crystal & space group & system & method & remark & result & measured \\
\hline
Fe2Ni & - & (10-10) thin film, approx. thickness: 10 Å, orientation: {211} (parent cubic basis) & LDA & - & density of states N(E) averaged over approximately EF ± 0.2 eV 1.252 states/eV per atom; spin polarization near EF -55.21 %; highest spin magnetic moment among all atomic sites 2.764 μ_B & - \\
monoclinic ordered GeS0.5Se0.5 & P21/m & - & LDA & - & directional harmonic mean hole mass ⟨1/mh*⟩⁻¹ 0.442 mₑ & - \\
tetragonal TiNbO4 & I-4m2 & (100) surface plane, 3.9 Å thick film & PBEsol & doubtful: it includes the strain energy of another functional's geometry & surface energy per unit area 0.6 J/m2 & - \\
orthorhombic ordered WS1.5Se0.5 & Pmn21 & As replacing Se, substitution level 1/4 & PBE+D3(BJ) & - & lattice constant a 3.186 Å; lattice constant b 12.21 Å; lattice parameter c 5.521 Å; ⟨d⟩ from the doped site to its 3 NNs 2.544 Å; volume change per atom -0.879 % & - \\
orthorhombic NbHfV2O8 & C222 & - & PBEsol & - & magnetization M 0.2 Bohr magnetons per atom & - \\
orthorhombic CsBC7 & Amm2 & - & PBEsol & - & lattice constant a 5.899 Å; lattice constant b 5.049 Å; lattice parameter c 8.746 Å & - \\
AlAs & - & (10-10) thin film, thickness ~14 Å, P replacing the outermost As atoms & HSE06 & - & calculated smallest direct gap 2.432 eV & - \\
rhombohedral ScTiN2 & R-3m & neutral N vacancy, 28-atom cell, μi = μi(pure element) & PW91 & doubtful: it includes the strain energy of another functional's geometry & E_form 3.8 eV & - \\
orthorhombic MoPtNi & Imm2 & (100) surface plane, 5.4 Å thick film & PBEsol & - & density of states N(E) averaged over approximately EF ± 0.2 eV 0.787 states/eV per atom & - \\
orthorhombic WOS & Cmmm & (100) surface plane, 13.8 Å thick film & PBEsol & - & density of states N(E) averaged over approximately EF ± 0.2 eV 0.614 states/eV per atom & - \\
hcp Tb & P63/mmc & - & PBEsol & - & magnetization M 5.9 Bohr magnetons per atom & saturation moment per atom = 9.34 μB (magnetization) \\
orthorhombic ZrPtSi & Pnma & (010) surface plane, 3.9 Å thick film & PBE & - & workfunction 4.3 eV & - \\